DFT results

ωB97M-V//r2SCAN+rVV10 gives Si(OEt)4 adsorbed on chlorinated monoclinic HfO2(-111), with 2.3 terminal Cl and 6.9 bridging Cl per nm² (coverage 0.76 per nm², intact) (remark: not checked against measurements) a ΔE$_{ads}$ (negative means binding) of -0.83 eV.

ωB97M-V//r2SCAN+rVV10 gives atomic N on GaN(0001) with OH on 75% and H$_{2}$O on 25% of the top Ga atoms (coverage 0.95 per nm²) (remark: not checked against measurements; the slab has an unscreened polarization field; the surface is metastable, as it has a lower form; at best metastable, as a reacted form is lower in r2SCAN+rVV10; a bond of the surface opens) a ΔE$_{ads}$ (negative means binding) of -0.85 eV and a ΔE$_{ads}$ relative to ½ N$_{2}$(g) of 4.16 eV.

r2SCAN+rVV10//rev-vdW-DF2 gives Al(N(CH3)2)Cl2 adsorbed on Al-terminated θ-CuAl2(001) (remark: the same calculation in rev-vdW-DF2 missed its lab check) a binding energy to the surface (negative if bound) of -2.46 eV and a formation energy (reference states: Al(s), CH$_{4}$(g), NH$_{3}$(g), HCl(g), H$_{2}$(g)) of -2.84 eV.

r2SCAN+rVV10 predicts that ZnCl$_{2}$ on pristine cubic (bixbyite) In$_{2}$O$_{3}$(111) (coverage 0.56 per nm², intact) (remark: not checked against measurements) has a ΔE$_{ads}$ (negative means binding) of -2.35 eV.

RPA@PBEsol//r2SCAN+rVV10 gives SiH$_{4}$/O-terminated TiN(111), O filling the next N layer, one in three O bearing H (coverage 1.08 per nm², intact) (remark: not checked against measurements; an idealized termination) a ΔE$_{ads}$ (negative means binding) of -0.25 eV.

rev-vdW-DF2 predicts that CHCOH/Co(0001) (remark: this method missed its lab check) has a binding energy to the surface (negative if bound) of -3.32 eV and a formation energy relative to CH$_{4}$(g), H$_{2}$O(g) and H$_{2}$(g) of 2.18 eV.

optB88-vdW//rev-vdW-DF2 gives Mo(CO)6 adsorbed on Si-terminated tetragonal MoSi2(112) precovered with 19.4 Mo per nm² (1.65 nm² cell) (remark: the same calculation in rev-vdW-DF2 missed its lab check on clean surfaces; an adsorbed state may be short-lived) a binding energy to the surface (negative if bound) of -4.94 eV.

rev-vdW-DF2//r2SCAN+rVV10 gives GaMe3 adsorbed on a free monolayer of WS2 (coverage 0.72 per nm², intact) (remark: not checked against measurements) a ΔE$_{ads}$ (negative means binding) of -0.46 eV.

HSE06-D3//r2SCAN+rVV10 predicts that Si2Cl6 adsorbed on α-quartz SiO2(0001) with 9.7 geminal silanols per nm² (coverage 0.70 per nm², intact) (remark: the same calculation in r2SCAN+rVV10 missed its lab check) has a ΔE$_{ads}$ (negative means binding) of -0.58 eV.

rev-vdW-DF2 predicts that CO(ads) on (Al,Ni)-terminated NiAl(110) with Al(CH$_{3}$)(ads) already present at 5.3 nm⁻² (0.94 nm² cell) (remark: this method missed its lab check on clean surfaces) has a binding energy to the surface (negative if bound) of -1.32 eV and an E$_{ads}$ − E$_{ads}$(clean surface), positive if weaker of -0.03 eV.

rev-vdW-DF2 gives Al(OEt)3 adsorbed on bare Cu(111) (coverage 0.67 per nm², intact) (remark: the same calculation in r2SCAN+rVV10 missed its lab check; counts from the monomer, though the vapour can be largely dimers) a ΔE$_{ads}$ (negative means binding) of -1.62 eV.

RPBE//rev-vdW-DF2 gives CH$_{3}$NCH$_{2}$* on Si-terminated Mo$_{3}$Si(110) (remark: the same calculation in rev-vdW-DF2 missed its lab check) a binding energy to the surface (negative if bound) of -0.68 eV and a formation energy relative to CH$_{4}$(g), NH$_{3}$(g) and H$_{2}$(g) of 2.64 eV.

HSE06-D3//r2SCAN+rVV10 gives SiMe3(NHSiMe3) adsorbed on amorphous Si2N2O with 1.7 NH2, 3.4 OH and 3.4 NH per nm² (coverage 0.85 per nm², intact) (remark: not checked against measurements; one small patch, and a learned potential made the glass; the surface is metastable, as it has a lower form) a ΔE$_{ads}$ (negative means binding) of -1.01 eV.

r2SCAN+rVV10 predicts that NMe3 adsorbed on 4H-SiC(0001), with one OH on each top Si atom (coverage 1.02 per nm², intact) (remark: not checked against measurements; an idealized termination) has a ΔE$_{ads}$ (negative means binding) of -0.60 eV.

r2SCAN+rVV10 predicts that pyridine adsorbed on Mo(110), with half a layer of O in threefold hollows (2×1) (coverage 0.89 per nm², intact) (remark: not checked against measurements) has a ΔE$_{ads}$ (negative means binding) of -1.30 eV.

RPA@PBEsol//r2SCAN+rVV10 gives PH$_{3}$ on H-terminated Si(111), all top-layer Si dangling bonds capped by H (coverage 0.87 per nm², intact) (remark: not checked against measurements) a ΔE$_{ads}$ (negative means binding) of -0.10 eV.